r2SCAN with HSE06 band edges predicts that Li_Zn in CdZnS2 (space group P-4m2) (growth conditions most conducive to defect formation) (remark: further charges may be stable) has an energy of defect formation with the Fermi level at the gap centre of 0.13 eV.
r2SCAN with HSE06 band edges predicts that v_Al in Hf2Pd2AlSb (space group I-42d) (growth conditions most conducive to defect formation) has an energy of defect formation with the Fermi level at the gap centre of 3.41 eV.
r2SCAN with HSE06 band edges predicts that H_i in Fr2ZrW3O12 (space group C2) (growth conditions most conducive to defect formation) (remark: further charges may be stable) has an energy of defect formation with the Fermi level at the gap centre of -0.08 eV.
r2SCAN with HSE06 band edges gives Mg_Bi in epsilon-bismuth oxide (growth conditions most conducive to defect formation) an energy of defect formation with the Fermi level at the gap centre of 1.50 eV.
r2SCAN with HSE06 band edges predicts that N_i in wurtzite-derived Mg2SbN3 (space group Cmc2_1) (in equilibrium with the host's decomposition products) (remark: further charges may be stable) has an energy of defect formation with the Fermi level at the gap centre of 3.39 eV.
r2SCAN with HSE06 band edges predicts that Mg_i in Bi6MgO8(SO4)2 (space group C2) (growth conditions most conducive to defect formation) (remark: further charges may be stable) has an energy of defect formation with the Fermi level at the gap centre of 2.01 eV.
r2SCAN with HSE06 band edges predicts that Si on Mg's site in diopside (CaMgSi2O6) (space group C2/c) (in the growth that favours it most) (remark: further charges may be stable) has an energy of defect formation with the Fermi level at the gap centre of 0.95 eV.
r2SCAN with HSE06 band edges predicts that P_S in BaPt2S3 (space group P4_12_12) (at (0.74, 0.74, 0) on Wyckoff site 4a, growth optimized to form this defect) has an energy of defect formation with the Fermi level at the gap centre of 0.20 eV.